formula & symmetry & system & functional & remark & electron affinity (EA) [eV] & measured \\
\hline
PtSiS & - & (100) film, about 9 Å thick, with Se for the outermost S & DFT (PBEsol) & - & 4.73 & - \\
NaCuZrTe₃ & Pnma & (100)-oriented surface, 22.1 Å film & r2SCAN+D3(BJ) & - & 3.51 & - \\
TlTaSe₃ & Pnma & (010)-oriented surface, 7.2 Å film & TM & - & 3.87 & - \\
GeSSe & P2₁/c & 2D form, 2 layers & HSE06+D3 & - & 3.55 & - \\
MgSc2SnO6 & P-3m1 & (10-10) surface, 11.6 Å film & HSE06 hybrid DFT & - & 3.34 & - \\
ordered Ba₀.₈Ca₀.₂Te & - & (11-20)-oriented slab, about 10 Å thick ({110} on the underlying cubic axes), with Sr for the outermost Ba & DFT-LDA & - & 2.43 & - \\
CuInS₂ & Pnma & (010)-oriented surface, 9.5 Å film & r2SCAN meta-GGA & - & 4.59 & CuInS2 (chalcopyrite, I-42d): electron affinity 4.04 eV \\
HgSbAs & R3m & (11-20) surface, 7.8 Å film & DFT (PBEsol) & - & 4.10 & - \\
RbLi2InCl6 & R-3 & (11-20) surface, 6.4 Å film & HSE06 hybrid DFT & - & 3.32 & - \\
CuGeSiP3 & - & (010) film, about 8 Å thick (on the ordered crystal's own axes), with As for the outermost P & vdW-DF3-opt1 & - & 5.13 & - \\
NaScGe₂O₆ & C2/c & (001)-oriented surface, 5.3 Å film & r2SCAN+D3(BJ)-ATM & - & 3.48 & - \\
Cu₂O₃ & Fdd2 & (010)-oriented surface, 14.9 Å film & HISS & - & 6.55 & - \\
ScBiTe₃ & R3m & 2D form, 1 layer & SOGGA & doubtful & 4.44 & - \\
stishovite (SiO2) & P42/mnm & (101) surface, 9.0 Å film & DFT (PBEsol) & - & 3.20 & SiO2 (phase not stated): electron affinity 0.9 eV \\
Ga₂AlN₃ & C222₁ & (110)-oriented surface, 12.7 Å film & DFT (PBEsol) & - & 5.59 & - \\
Rb₂KRhCl₆ & P-3m1 & (11-20)-oriented surface, 10.5 Å film & r2SCAN meta-GGA & - & 4.19 & - \\
In2GeS & I-42d & (110) surface, 8.5 Å film & HSE06 hybrid DFT & - & 3.67 & - \\
ordered PbSe₀.₄Te₀.₆ & Immm & (100)-oriented surface, 6.7 Å film & HISS & doubtful: the cells may differ in a second way, such as a distortion that only some of them made, so their differences needn't come from the stated change & 4.10 & - \\
Sc₅SbSe₅ & C2/m & (100)-oriented surface, 5.8 Å film & HSE06 hybrid DFT & - & 3.37 & - \\
BaZnOS & P3m1 & (11-20)-oriented surface, 6.0 Å film & r2SCAN meta-GGA & - & 1.69 & - \\
MgAs2 & - & (001) film, about 8 Å thick, with Bi for the outermost As & HSE06 hybrid DFT & - & 3.13 & - \\
K₂MnI₅ & I4mm & (100)-oriented surface, 8.3 Å film & r2SCAN meta-GGA & - & 5.56 & - \\
ordered PbSnS₁.₅Se₀.₅ & R-3m & (10-10)-oriented surface, 3.6 Å film & HISS & - & 3.95 & - \\
BaSrPtO₃ & C2/m & (100)-oriented surface, 19.4 Å film & r2SCAN meta-GGA & - & 1.34 & - \\
CaAgF₄ & I4₁/a & (110)-oriented surface, 8.1 Å film & DFT (PBEsol) & - & 7.13 & - \\
Li₂Ta₃N₅ & C2/m & (110)-oriented surface, 7.7 Å film & r2SCAN meta-GGA & - & 2.81 & - \\
CdGaSbTe & R3m & (11-20)-oriented surface, 8.8 Å film & WC & - & 3.87 & - \\
LiBaGaP₂ & C2/m & (001)-oriented surface, 8.3 Å film & HSE06 hybrid DFT & - & 2.00 & - \\
layered perovskite Sr₂TiO₄ & - & (100)-oriented surface, 7.7 Å film & DFT (PBEsol) & - & 1.66 & - \\
ordered Rb₀.₂Na₀.₈I & C2/m & (110)-oriented surface, 8.8 Å film & HSE06 hybrid DFT & - & 2.12 & - \\
UO₂F₂ & R-3m & 2D form, 4 layers & r2SCAN+D3(BJ) & - & 6.40 & - \\
SnTeS₄ & P2/m & 2D form, 1 layer & DFT-LDA & - & 5.37 & - \\